Calculated properties

1. tungsten aluminum carbide W5Al2C3 (R-3m, rhombohedral), at 15 GPa: DFT-PBEsol density of states within about 0.2 eV of the Fermi level 0.602 states/eV per atom
2. magnesium platinum palladium antimonide MgPt4PdSb (P4/mmm, tetragonal), +0.75% biaxial strain in the (001) plane: rev-vdW-DF2 density of states within about 0.2 eV of the Fermi level 0.388 states/eV per atom